Calculated properties

## thermally driven ALD of iridium on iridium (111) with Ir(C5H7O2)3, HI and H2 dosed in that order, doses: 10 Pa for 2 s then 100 Pa for 10 s then 100 Pa for 10 s, with 5 s purges, acac: acetylacetonate
a mean-field microkinetic model on rev-vdW-DF2 (worse than guessing on published processes) results
remark: this model missed its lab check; the model has no sink for the precursor's carbon, so any that stays limits growth; by-products leave only because the model's crowding weakens their binding; self-limited growth, with solid C favoured
net Ir growth per cycle (300 °C): 0.41 atoms/nm²
net Ir growth per cycle (400 °C): 0.27 atoms/nm²